Simulation summary

compound; case; method; remark; result
RuCp2 adsorbed on bare TiN(111), ending in Ti; coverage 1.08 per nm², intact; r2SCAN+rVV10; "this method missed its lab check; partly dissociated, with a bond stretched by over 18%; may include a change of the slab's magnetic state; the slab's magnetism is unchecked; the slab's magnetism is probably much exaggerated; at best metastable, as a reacted form is lower in r2SCAN+rVV10"; adsorption energy (negative if bound) -4.32 eV
InEt3 adsorbed on hydroxylated α-Al2O3(0001), with 15.3 bridging OH per nm²; associative (non-dissociative) adsorption at 0.73 nm⁻²; HSE06-D3//r2SCAN+rVV10; not checked against measurements; adsorption energy (negative if bound) -1.51 eV
BCl3 adsorbed on Si(100)-(2×1) with one OH and one H per dimer, all OH on the same side of the row; associative (non-dissociative) adsorption at 0.85 nm⁻²; RPBE-D3//r2SCAN+rVV10; "not checked against measurements; at best metastable, as a reacted form is lower in r2SCAN+rVV10"; adsorption energy (negative if bound) -0.78 eV
Co(CO)3(NO) on the hydroxylated (-111) facet of monoclinic-phase HfO2 bearing both terminal (2.3 nm⁻²) and bridging (2.3 nm⁻²) OH; associative (non-dissociative) adsorption at 0.76 nm⁻²; ωB97M-V//r2SCAN+rVV10; "not checked against measurements; a bond of the surface opens"; adsorption energy (negative if bound) -0.90 eV
BF3 adsorbed on the Mo (110) facet; -; RPBE//rev-vdW-DF2; the same calculation in rev-vdW-DF2 missed its lab check; "adsorption energy (negative if bound) 0.05 eV; formation energy (against HF(g), BH3(g) and H2(g)) -3.74 eV"
NF3 adsorbed on Ru(0001), with a full layer of H in fcc hollows; coverage 0.99 per nm², intact; r2SCAN+rVV10; not checked against measurements; adsorption energy (negative if bound) -0.21 eV
HNMe2 adsorbed on dried amorphous SiO2, with strained, exposed Si and 1.4 free OH per nm²; coverage 0.69 per nm², intact; ωB97M-V//r2SCAN+rVV10; "the same calculation in r2SCAN+rVV10 missed its lab check; one small patch, and a learned potential made the glass; the surface is metastable, as it has a lower form"; adsorption energy (negative if bound) -1.99 eV
acetic acid adsorbed on β-Si3N4(0001) with 6.0 F and 6.0 NH per nm²; associative (non-dissociative) adsorption at 0.67 nm⁻²; RPA+rSE@PBEsol//r2SCAN+rVV10; not checked against measurements; adsorption energy (negative if bound) -0.63 eV
Co(CO)3(NO) on H-terminated Si0.5Ge0.5(100)-(2×1), with one H per dimer atom; associative (non-dissociative) adsorption at 0.82 nm⁻²; ωB97M-V//r2SCAN+rVV10; "not checked against measurements; one random arrangement of the alloy"; adsorption energy (negative if bound) -0.40 eV
N2/TiSi2(021) adsorption system (C49 phase, Si outermost layer, axes ordered a < c < b); -; RPBE//rev-vdW-DF2; the same calculation in rev-vdW-DF2 missed its lab check; "adsorption energy (negative if bound) 0.46 eV; formation energy (against NH3(g) and H2(g)) 2.07 eV"
SiMe2(NMe2)2 adsorbed on amorphous InGaZnO4 with 6.9 OH per nm²; coverage 0.86 per nm², intact; RPBE-D3//r2SCAN+rVV10; "not checked against measurements; one small patch, and a learned potential made the glass; the surface is metastable, as it has a lower form; a bond of the surface opens"; adsorption energy (negative if bound) -1.43 eV